Simulation summary

formula & space group & method & min. optical phonon freq. at Γ (imag. as negative) [cm^-1] \\
\hline
InGa₂Al₂As₅ & I-4m2 & GFN1-xTB (tight binding) & 28.09 \\
rhombohedral CsGeI₃ & - & GGA-PBEsol & 33.67 \\
ZrTiPt2Cu2In2 & P-4m2 & HSE & 22.68 \\
MgNbVO₂F₈ & Cm & rVV10 & 41.87 \\